Simulation summary

NbI5 adsorbed on Si-terminated NbSi2(10-12) precovered with 7.8 Cl per nm², lateral cell area: 1.53 nm²; rev-vdW-DF2 (remark: the surface itself rearranges; the layer rearranges into a lower form than its reference; an adsorbed state may be short-lived; it may split as it lands; the layer has a lower arrangement that the search missed); longest Nb-I bond length within the adsorbate: 2.72 Å